First-principles data

formula  space group  case  method  remark  surface energy γ [J/m^2]
orthorhombic Ti3S (010)  Cmcm  9.2 Å thick film  HSE12  doubtful: it includes the strain energy of another functional's geometry  2.34
orthorhombic ZrPd2Cu (100)  Pmmn  9.1 Å thick film  HISS+SOC  doubtful: it includes the strain energy of another functional's geometry  1.68
rhombohedral HgIn4P4S (11-20)  R3m  8.3 Å thick film  GGA-PBEsol  -  0.58
La2Sb  I4/mmm  (100) surface, 9.1 Å film  GGA-PBEsol  -  0.91
tetragonal Hf2AgZn2 (101)  P4/mbm  10.2 Å thick film  GGA-PBEsol  -  2.01
wolframite-type ZnMoO4 (001)  -  7.3 Å thick film  DFT-LDA  doubtful: it includes the strain energy of another functional's geometry  1.48
tetragonal Zn3Se2Te (100)  I-4m2  8.2 Å thick film  r2SCAN meta-GGA  -  0.35
rhombohedral LaPt4CuGa2 (11-20)  R-3m  4.2 Å thick film  r2SCAN meta-GGA  -  1.34
tetragonal ScV4Ru5 (110)  P4/mmm  8.5 Å thick film  GGA-PBEsol  -  2.46
monoclinic NaNiO2 (010)  P21/c  13.5 Å thick film  r2SCAN meta-GGA  -  1.19
monoclinic SrSnS2 (100)  P21/m  12.6 Å thick film  SCAN+rVV10  doubtful: it includes the strain energy of another functional's geometry  0.56
double perovskite Sr2CoWO6 (100)  I4/m  5.5 Å thick film  r2SCAN meta-GGA  not the ground state  0.91
orthorhombic TiNb2Ru6Al3 (001)  Immm  12.9 Å thick film  r2SCAN meta-GGA  -  2.67
rhombohedral NiCu2Sn4 (0001)  R-3m  8.8 Å thick film  r2SCAN meta-GGA  -  0.79
orthorhombic LaPt2Ge (110)  Pnma  7.7 Å thick film  HSE06 hybrid DFT  doubtful: it includes the strain energy of another functional's geometry  1.12
rhombohedral BaPbF6 (11-20)  R-3  7.4 Å thick film  PET-MAD-S 1.6 (machine-learned potential)  -  0.27